Computed values

Q: What does r2SCAN+rVV10 give for BaTe2F10 in C2/c?
A: The lattice vibrational free energy at 50 K is 47 meV per atom, the lattice vibrational free energy at 100 K is 44 meV per atom, the lattice vibrational free energy at 200 K is 28 meV per atom, the lattice vibrational free energy at 298 K is 3 meV per atom, the lattice vibrational free energy at 600 K is -112 meV per atom and the lattice vibrational free energy at 1000 K is -322 meV per atom.

Q: What does DFT (r2SCAN) give for CuSe7SiY3 in P63 (at 300 kelvin)?
A: The third- to second-order force ratio F_3/F_2 in percent at classical thermal displacements is 17, the four-phonon share of heat-carrying phonon scattering in per cent is 8 and the wave-like tunneling share of κ_L in percent is 18.